DFT results

amorphous InGaZnO4 (cooled at 3 K/ps), In atom (bonded to 5 O and 1 H; to 5 O without the defect; 2.04 Å from the defect) at interstitial H (charge -1; as H on metal; nearest metals In at 1.9 Å, In at 2.0 Å, Ga at 2.7 Å, Ga at 2.8 Å and Zn at 3.0 Å) by r2SCAN (remark: such values missed their lab check, which had only other elements; a learned potential made the glass; usually not the lowest form at this charge) -> quadrupole coupling C_Q of ¹¹⁵In 88 MHz, field-gradient asymmetry η 0.86